DFT results

Formula  Space group  System  Method  Remark  CBM depth below vacuum [eV]
perovskite manganese(II) titanate (001)  -  10.2 Å thick  PBEsol  not the ground state  3.83
In2Ga2P3As  P3m1  (11-20) surface, 6.0 Å film  PBEsol  -  4.48